First-principles data

[r2SCAN on r2SCAN+rVV10 geometries] bare a-InGaZnO4 surface, N atom (bonded to 2 C and Zr, and to Zn of the surface) of intact adsorbed ZrCp(NMe2)3, coverage 0.86 per nm² (remark: one small patch, and a learned potential made the glass; at best metastable, as a reacted form is lower): ground-state partial charge on N from Bader analysis = -1.26 e, Bader atomic charge q(N) in the core-hole final state, hole charge counted = -1.20 e, Bader electron gain ΔN of the adsorbate in response to core ionization (overestimates the transferred charge) = 0.24